Computed values

At the r²SCAN+SOC level, Al on the Nb site (7-fold site) in Nb5Te4 (I4/m) (20% Al) shows a mean density of states in a window of roughly ±0.4 eV centred on EF of 0.510 states/eV per atom.

At the hybrid DFT (HSE06) level, Sn substituting for Al (next to 4 Al and 8 Pt) in Pt4CuAl3 (C2/m) (1 in 12) shows a mean density of states in a window of roughly ±0.4 eV centred on EF of 0.206 states/eV per atom.